Calculated properties

rutile GeO2 [P42/mnm], Co on Ge's site, charge 0, spin 1/2, about D2h symmetry, nucleus: Ge with 6 O at 1.87 to 1.92 Å, 3.42 Å from the atom with the most spin, mean of 4 alike
functional: DD-PBE0 on HSE06 geometries
quadrupole coupling eQVzz/h of ⁷³Ge: 18.1 MHz
net spin on the atom (in its Voronoi cell): 0.000 electrons

monoclinic ZrO2 [P21/c], Ge on Zr's site next to Mg on Zr's site, charge -1, spin 1/2, about C1 symmetry, nucleus: Ge with 6 O at 1.85 to 2.04 Å, part of the defect, 1.85 Å from the atom with the most spin
functional: r²SCAN on HSE06 geometries
remark: this charge is never the stable one
quadrupole coupling eQVzz/h of ⁷³Ge: 9.47 MHz
net spin on the atom (in its Voronoi cell): -0.006 electrons

wurtzite AlN, defect pair of Ge incorporated on the Al sublattice and Be incorporated on the Al sublattice, charge +1, spin 1/2, about C1 symmetry, nucleus: Ge with 4 N at 1.87 to 1.88 Å, part of the defect, 3.75 Å from the atom with the most spin
functional: PBEsol on HSE06 geometries
remark: the sign means little, as η is near 1
quadrupole coupling eQVzz/h of ⁷³Ge: -9.41 MHz

alpha-Al2O3 [R-3c, #167], defect pair of Hf incorporated on the Al sublattice and Ge incorporated on the Al sublattice, charge -1, spin 1/2, about C3 symmetry, nucleus: Ge with 3 O at 2.01 Å, part of the defect and with the most spin
functional: DD-PBE0 on HSE06 geometries
quadrupole coupling eQVzz/h of ⁷³Ge: 151 MHz
net spin on the atom (in its Voronoi cell): 0.453 electrons